Simulation summary

Crystal & Space group & Case & Functional & Remark & Result \\
\hline
RbSrCaO6I & R3 & - & r2SCAN meta-GGA & without LO-TO splitting & maximum zone-center phonon frequency (no LO-TO splitting) 724 1/cm \\
tetragonal PtPdSi$_4$ & P4/mmm & - & PET-OMAD-S (machine-learned potential) & - & compression modulus 140 GPa \\
trigonal V$_2$W$_3$CN$_4$ & P3m1 & - & PBEsol+DMFT & - & largest local d moment surviving at long times in the paramagnet 0.108 μ_B; largest unscreened (instantaneous) d-shell local moment 1.695 μ_B; quasiparticle mass enhancement 1.098 \\
tetragonal ordered Mg$_{0.25}$Zn$_{0.75}$O & I4/mmm & - & HSE06 hybrid DFT & - & optical absorption threshold at 10 per micron 4.721 eV; reflectance at 589 nm 10.75 %; real part of the complex refractive index at 589 nm 1.976; extinction coefficient k at 589 nm 0.000; real part of the complex refractive index at 193 nm 2.252; extinction coefficient k at 193 nm 0.486 \\
BeHgZn2S4 & R3m & -0.75% uniaxial strain along [1-100] & r2SCAN meta-GGA & - & lowest optical phonon frequency at Γ (imaginary shown as negative) 28.13 1/cm; direction-averaged optical dielectric constant 6.019; polarization-averaged long-wavelength refractive index 2.453 \\
monoclinic ordered CdS$_{0.4}$Se$_{0.2}$Te$_{0.4}$ & C2/m & - & GGA-PBEsol & - & V/N 23.2 Å3/atom \\
monoclinic HfZr$_2$BC & C2/c & - & HSE06 hybrid DFT & - & longitudinal sound velocity v$_l$ (polycrystalline) 6.166 km s⁻¹; polycrystalline transverse sound velocity 3.712 km s⁻¹; θ$_D$^el 484.3 K \\
rhombohedral Ti$_2$WB$_6$ & R$\bar{3}$m & - & HSE06 hybrid DFT & - & compression modulus 304 GPa \\
RbYSSe & R3m & - & GW (G0W0@r²SCAN) & - & computed minimum direct energy gap 4.385 eV \\
tetragonal CoNiSn$_4$ & P4/mmm & - & GGA-PBEsol & - & bulk resistivity at room temperature 10.7 micro-ohm cm \\
KLaO2 & P63/mmc & - & SevenNet-l3i5 (machine-learned potential) & - & formation energy from the elements -2.67 eV/atom \\
Y2Se3 & C2/m & -3% biaxial strain in the (001) plane & PET-OMat-S (machine-learned potential) & - & energy relative to the unstrained structure 14.45 meV atom⁻¹; mean biaxial stress (tension positive) -2.773 GPa \\
tetragonal GdAg$_2$Si$_2$ & I4/mmm & - & WC & - & DOS near E$_F$ (about ±0.4 eV) 0.566 states/eV per atom; highest spin moment of any atom 6.933 μ_B \\
monoclinic InCdAs$_2$ & P2/m & - & r2SCAN meta-GGA & - & V/N 24.2 Å3/atom \\
trigonal Pd$_2$Zn$_3$ & P$\bar{3}$m1 & - & rMS-RPBEl & - & formation energy from the elements -0.34 eV/atom \\
CdHgSe2 & Cm & -1.5% biaxial strain in the (001) plane & B3PW91 & - & computed electronic band gap 0.89 eV \\